Mo (110), bare, inhibitor layer of butyl(dimethylamino)dimethylsilane (bound by SiMe2(nBu)(NMe2) → SiC8H20N* + ½ H2), 1.54 nm² cell | r2SCAN+rVV10 (remark: this method missed its lab check on layers' densities and losses) | saturation density of molecules, until sites are exhausted or further molecules bind over 1.3 eV more weakly than the first 2.0 molecules per nm²
amorphous Si3N4 with 4.3 NH2 and 4.3 NH per nm², inhibitor layer of butanal (bound by butanal → C4H8O*, opening a bond of the surface), 1.16 nm² cell | ωB97M-V//r2SCAN+rVV10 (remark: r2SCAN+rVV10 missed its lab check on layers' densities and losses; one more molecule would fit; one patch of a glass that a learned potential made; the slab has a lower form; this layer may not form) | saturation density of molecules, until sites are exhausted or further molecules bind over 0.5 eV more weakly than the first 0.9 molecules per nm²
Cu (111), bare, inhibitor layer of 1,2-ethanedithiol (bound by ethanedithiol → C2H5S2* + ½ H2), 1.48 nm² cell | RPBE//r2SCAN+rVV10 (remark: r2SCAN+rVV10 missed its lab check on layers' densities and losses) | saturation density of molecules, until sites are exhausted or further molecules bind over 1.2 eV more weakly than the first 6.1 molecules per nm²
OH-terminated amorphous SiO2 (4.1 OH nm⁻²), inhibitor layer of acetic acid (bound by AcOH + OH* → C2H3O2* + H2O), 1.45 nm² cell | HSE06-D3(BJ)//r2SCAN+rVV10 (remark: r2SCAN+rVV10 missed its lab check on layers' densities and losses; one patch of a glass that a learned potential made; the slab has a lower form) | saturation density of molecules, until sites are exhausted or further molecules bind over 0.5 eV more weakly than the first 3.4 molecules per nm²
OH-terminated amorphous Al2O3 (7.2 OH nm⁻²), inhibitor layer of (dimethylamino)dimethyl(3,3,3-trifluoropropyl)silane (bound by SiMe2(C2H4CF3)(NMe2) + H* → SiC5H10F3* + C2H7N), 1.11 nm² cell | r2SCAN+rVV10 (remark: this method missed its lab check on layers' densities and losses; one patch of a glass that a learned potential made; the slab has a lower form) | saturation density of molecules, until sites are exhausted or further molecules bind over 0.5 eV more weakly than the first 1.8 molecules per nm²
amorphous HfO2 with 6.7 OH per nm², inhibitor layer of 2,2,6,6-tetramethyl-3,5-heptanedione (enol) (bound by Hthd + OH* → C11H19O2* + H2O), 1.19 nm² cell | optB88-vdW//r2SCAN+rVV10 (remark: r2SCAN+rVV10 missed its lab check on layers' densities and losses; one patch of a glass that a learned potential made) | saturation density of molecules, until sites are exhausted or further molecules bind over 1.1 eV more weakly than the first 1.7 molecules per nm²
Ru (0001), bare, inhibitor layer of ethanol (bound by EtOH → C2H5O* + ½ H2), 1.57 nm² cell | r2SCAN+rVV10 (remark: this method missed its lab check on layers' densities and losses) | saturation density of molecules, until sites are exhausted or further molecules bind over 0.7 eV more weakly than the first 5.7 molecules per nm²
O-terminated TiN(111) with 1 ML O on the sites of the next N layer and H on 1/3 of the O atoms, inhibitor layer of butylphosphonic acid (bound by BuPO3H2 → BuPO3H2*), 1.62 nm² cell | optB88-vdW//r2SCAN+rVV10 (remark: r2SCAN+rVV10 missed its lab check on layers' densities and losses) | saturation density of molecules, until sites are exhausted or further molecules bind over 0.5 eV more weakly than the first 4.9 molecules per nm²
W (110), bare, inhibitor layer of dichlorodimethylsilane (bound by SiMe2Cl2 → SiC2H6* + 2 Cl*), 1.48 nm² cell | rev-vdW-DF2//r2SCAN+rVV10 (remark: r2SCAN+rVV10 missed its lab check on layers' densities and losses; its electronic state is in doubt) | saturation density of molecules, until sites are exhausted or further molecules bind over 0.7 eV more weakly than the first 2.0 molecules per nm²
bare Pt(111), inhibitor layer of pyridine (bound by pyridine → C5H4N* + ½ H2), 1.67 nm² cell | r2SCAN+rVV10 (remark: this method missed its lab check on layers' densities and losses) | saturation density of molecules, until sites are exhausted or further molecules bind over 1.1 eV more weakly than the first 4.2 molecules per nm²
OH-terminated amorphous Ta2O5 (4.7 OH nm⁻²), inhibitor layer of aniline (bound by aniline + OH* → C6H6N* + H2O), 1.27 nm² cell | optB88-vdW//r2SCAN+rVV10 (remark: r2SCAN+rVV10 missed its lab check on layers' densities and losses; one patch of a glass that a learned potential made; the full layer is unfavourable at 200 °C and 100 Pa; the slab has a lower form) | saturation density of molecules, until sites are exhausted or further molecules bind over 0.5 eV more weakly than the first 3.9 molecules per nm²